Simulation summary

We ran HSE06 on the nitrogen-selenium pair (N_Si–Se_Si) in Si (charge 0, spin 1/2, about C3v symmetry, nucleus: Si with 4 Si at 2.35 to 2.37 Å, 3.75 Å from the atom with the most spin, mean of 6 alike) (remark: the cell is far too small for this state; sensitive to the k-mesh; the isotropic part lacks core polarization) and found that its ²⁹Si A-tensor principal component of least magnitude is -12.6 MHz, its ²⁹Si principal hyperfine coupling constant (intermediate in magnitude) is -13.4 MHz and its ²⁹Si HF tensor principal value Aii (largest in magnitude) is -14.8 MHz. We ran HSE06 on a ruthenium substitutional on silicon (Ru_Si) in 3C-SiC (3C polytype, charge +1, spin 1/2, about D2d symmetry, nucleus: Si with 4 C at 1.88 to 1.89 Å, 6.17 Å from the atom with the most spin, mean of 4 alike) (remark: the isotropic part lacks core polarization) and found that its ²⁹Si A-tensor principal component of least magnitude is -1.32 MHz, its ²⁹Si principal hyperfine coupling constant (intermediate in magnitude) is -1.35 MHz and its ²⁹Si HF tensor principal value Aii (largest in magnitude) is -2.29 MHz.